First-principles data

MgCdZn2Te4 (I-4, tetragonal) / DFT-r2SCAN / volumetric mass density: 5.139 g/cm3 / avg. NN distance r_NN: 2.695 Å / unit-cell parameter a: 6.336 Å / unit-cell parameter c: 12.52 Å / avg. distance from Mg to its 4 NNs: 2.794 Å / avg. distance from Cd to its 4 NNs: 2.834 Å
Rh (P63/mmc, hexagonal) / DFT-r2SCAN / volumetric mass density: 12.39 g/cm3 / avg. NN distance r_NN: 2.691 Å / unit-cell parameter a: 2.693 Å / unit-cell parameter c: 8.784 Å / minimum Rh–neighbor distance d_min: 2.691 Å [measured: Rh (fcc, Fm-3m): density 12.44 g/cm³ (293 K)]